amorphous oxide of In and Zn in the atomic ratio 5:1, O atom (neighbours In at 2.11 Å (which has 5 O), In at 2.12 Å (6 O), In at 2.13 Å (4 O); 2.41 Å from the defect) at an O vacancy (charge +2; the missing O was bonded to 4 In; nearest metals In at 2.4 Å, In at 2.4 Å, In at 2.6 Å, In at 2.7 Å and In at 3.6 Å) by r2SCAN (remark: such values missed their lab check; a learned potential made the glass; the sign means little, as η is near 1) => electric quadrupole coupling constant C_Q of the O-17 nucleus -2.80 MHz, quadrupolar asymmetry parameter ηQ 0.86
In-Ga-Zn oxide (amorphous, 4:1:1 metal atomic ratio), O atom (neighbours Ga at 1.83 Å (which has 4 O), In at 2.05 Å (5 O), In at 2.14 Å (5 O); 2.46 Å from the defect) at an O vacancy holding one H (charge +1; as H on metal; the missing O was bonded to 2 In and 1 Ga; nearest metals Ga at 1.7 Å, In at 2.4 Å, In at 2.6 Å, In at 3.3 Å and In at 3.6 Å) by r2SCAN (remark: such values missed their lab check; a learned potential made the glass) => electric quadrupole coupling constant C_Q of the O-17 nucleus 4.90 MHz, quadrupolar asymmetry parameter ηQ 0.30
amorphous In2O3, O atom (bonded to 4 In; 3.40 Å from the defect) at an O vacancy (charge +2; the missing O was bonded to 4 In; nearest metals In at 2.4 Å, In at 2.4 Å, In at 2.4 Å, In at 2.5 Å and In at 3.1 Å) by r2SCAN (remark: such values missed their lab check; a learned potential made the glass) => electric quadrupole coupling constant C_Q of the O-17 nucleus -1.32 MHz, quadrupolar asymmetry parameter ηQ 0.19
amorphous In-Ga-Zn oxide (In:Ga:Zn = 2:1:3), O atom (bonded to 2 In and 2 Zn; 3.37 Å from the defect) at an O vacancy (charge 0; the missing O was bonded to 1 Ga and 2 Zn; nearest metals Ga at 1.4 Å, Zn at 1.5 Å, Zn at 2.1 Å, Zn at 3.1 Å and In at 3.5 Å) by r2SCAN (remark: such values missed their lab check; a learned potential made the glass) => electric quadrupole coupling constant C_Q of the O-17 nucleus 2.03 MHz, quadrupolar asymmetry parameter ηQ 0.43